Computed values

| Compound | Case | Functional | Remark | Ionisation energy (polarization's positive face) [eV] | Ionisation energy (polarization's negative face) [eV] | Electron affinity (polarization's positive face) [eV] | Electron affinity (polarization's negative face) [eV] | Calculated band gap (counting any surface states) [eV] |
|---|---|---|---|---|---|---|---|---|
| a free-standing (111) film of 6 cation layers cut from polar orthorhombic (Pca21) ZrO2 | polar axis c, 1×2 cell, with 2 × (OH⁻ added on the positive face and H⁺ added on the negative face), doped with 1 Si for Zr per 92 Å² cell, dopants in the outermost cation layer at the polarization's negative face | r2SCAN+rVV10 | not checked against measurements; sensitive to the arrangement of H; the k-mesh can miss a band edge | 6.38 | 6.41 | 2.30 | 2.32 | 4.08 |